Q: What does DFT (r2SCAN) give for tetragonal Sn₃Pd₄YSr₂ [P4̄m2]?
A: The interband ε2 (3 eV) is 7.7 and the interband ε2 (5 eV) is 5.4.

Task: estimate the DFT (r2SCAN) result for NiPt12Cu3 [P4/mmm].
Answer: net moment 0.00 μB per atom

Task: estimate the r2SCAN+rVV10 result for monoclinic TiTeSe₄ [C2/m].
Answer: mean Bader charge (Ti) 1.74 e, mean Bader charge (Te) 0.93 e and mean Bader charge (Se) -0.67 e

Q: What does DFT (r2SCAN) give for orthorhombic AuAg₂Sr [Cmcm]?
A: The volume is 23.0 Å³ per atom.

Task: estimate the DFT (r2SCAN) result for SrAu2GaAl [P4/nmm].
Answer: electrons per atom (filled shells, Au 5d) 9.6, band centre from the Fermi level (filled shells, Au 5d) -5.18 eV, electrons per atom (filled shells, Ga 4s) 1.5, band centre from the Fermi level (filled shells, Ga 4s) -6.34 eV, electrons per atom (filled shells, Ga 4p) 2.6 and band centre from the Fermi level (filled shells, Ga 4p) -2.92 eV

Task: estimate the DFT (r2SCAN) result for triclinic Al₄Ag₅ [P1̄].
Answer: mean Bader charge (Ag) -0.57 e and mean Bader charge (Al) 0.71 e

Q: What does r2SCAN+U give for monoclinic Mo₂GdFrO₈ [P2/c]?
A: The electrons per atom (filled shells, Gd 5d) is 1.1, the band centre from the valence band top (filled shells, Gd 5d) is -2.85 eV, the electrons per atom (filled shells, Gd 4f) is 7.1, the band centre from the valence band top (filled shells, Gd 4f) is -2.12 eV, the electrons per atom (filled shells, Mo 4d) is 3.4 and the band centre from the valence band top (filled shells, Mo 4d) is -3.64 eV.

Q: What does r2SCAN+rVV10 give for rhombohedral NaK₄Cl₅ [R3̄m]?
A: The electron density of states mass is 0.44 m_e, the effective density of conduction states at 300 K is 7.3e+18 per cm³, the distance to the next conduction band is 0.45 eV, the hole mass is 10 m_e, the hole density of states mass is 8.5 m_e and the effective density of valence states at 300 K is 6.2e+20 per cm³.

Q: What does r2SCAN+U+rVV10 give for rhombohedral CrHgBr₃ [R3̄]?
A: The quadrupole coupling size (Br) is 212 MHz and the highest NQR line (Br) is 107 MHz.

Q: What does DFT (r2SCAN) give for Sr2Zn7Si [P-4m2]?
A: The states at the Fermi level is 0.43 per eV per atom.

Q: What does r2SCAN+U give for monoclinic HfMn₂F₈ [C2/m]?
A: The elastic constant (C11) is 128 GPa, the elastic constant (C12) is 23.7 GPa, the elastic constant (C13) is 44.4 GPa, the elastic constant (C22) is 161 GPa, the elastic constant (C23) is 45.7 GPa and the elastic constant (C33) is 88.3 GPa.

Task: estimate the DFT (r2SCAN) result for monoclinic InAg₃Mg₂ [C2/c].
Answer: mean Bader charge (Mg) 1.51 e, mean Bader charge (Ag) -1.02 e and mean Bader charge (In) 0.03 e

Task: estimate the r2SCAN+U result for orthorhombic CaCrO₅As [P2₁2₁2₁].
Answer: mean Bader basin volume (Ca) 12.4 Å³, mean Bader basin volume (Cr) 7.8 Å³, mean Bader basin volume (As) 7.2 Å³ and mean Bader basin volume (O) 13.7 Å³

Q: What does DFT (r2SCAN) give for orthorhombic Ga₆Mn₆Hf [Imm2]?
A: The nearest neighbours (Mn–Mn) is 2.51 Å, the nearest neighbours (Mn–Ga) is 2.55 Å and the nearest neighbours (Hf–Ga) is 2.88 Å.

Task: estimate the DFT (r2SCAN) result for MnSc2Se4 [Fd-3m].
Answer: bulk modulus 64 GPa

Task: estimate the r2SCAN+rVV10 result for monoclinic Ho₅FrS₈ [C2/m].
Answer: electron mass (along b) 0.27 m_e, electron mass (at 30° from the normal to the ab plane) 1.2 m_e and electron mass (at 7° from [10−1]) 2.2 m_e

Q: What does DFT (r2SCAN) give for triclinic In₂Au₃Ag₄ [P1̄]?
A: The states at Fermi level with spin-orbit coupling is 0.27 per eV per atom.

Task: estimate the DFT (r2SCAN) result for tetragonal Ga₂Mg₂Sr [I4/mmm].
Answer: unscreened plasma energy of free electrons 5.12 eV, least unscreened plasma energy over polarisations 4.57 eV, lowest plasmon 11.82 eV, plasmonic quality −ε1/ε2 at 633 nm 0.42, sunlight absorbed by an opaque piece 41 % and daylight through a 10 nm film 28 %

Q: What does DFT (r2SCAN) give for orthorhombic Sn₄PtIrSr₂ [Amm2]?
A: The shear modulus is 30.5 GPa, the Young's modulus is 79.0 GPa, the Poisson ratio is 0.30, the density is 8.68 g/cm³, the hydrostatic bulk modulus is 60.1 GPa and the universal anisotropy index is 1.1.

Task: estimate the hybrid DFT (HSE06) result for LaHoPdSe3 [P21/m] (remark: 4f levels left out).
Answer: calculated band gap 0.46 eV

Task: estimate the r2SCAN+rVV10 result for trigonal Pd₂CuTe₆ [P3̄1m].
Answer: permittivity at 633 nm (ε1) -25 and permittivity at 633 nm (ε2) 19

Q: What does r2SCAN+U give for orthorhombic TaCoSr₄O₈ [Cmmm]?
A: The elastic constant (C44) is 71.3 GPa, the elastic constant (C55) is 109 GPa and the elastic constant (C66) is 69.9 GPa.

Task: estimate the r2SCAN + spin-orbit coupling result for monoclinic CuK₂P₃S₉ [P2₁/c].
Answer: valence spin splitting 0.00 meV, valence spin splitting coefficient α 0.00 eV Å, conduction spin splitting 0.00 meV and conduction spin splitting coefficient α 0.00 eV Å

Task: estimate the DFT (r2SCAN) result for monoclinic Au₄SrBa₅ [C2/m].
Answer: bulk modulus 19 GPa